Calculated properties

LaRbTeCl2 [Cmcm] / r2SCAN+rVV10 shifted to the HSE06 gap / refractive index at long wavelengths 2.09 / electronic permittivity 4.36 / refractive index at 589 nm 2.22 / birefringence at long wavelengths 0.289 / birefringence at 589 nm 0.406 / onset of direct absorption at 1 per μm 1.88 eV
Ca3Cu3As4O16 [C2] / r2SCAN shifted to the HSE06 gap / refractive index at long wavelengths 1.75 / electronic permittivity 3.05 / refractive index at 589 nm 1.78 / birefringence at long wavelengths 0.079 / birefringence at 589 nm 0.092 / Abbe number 33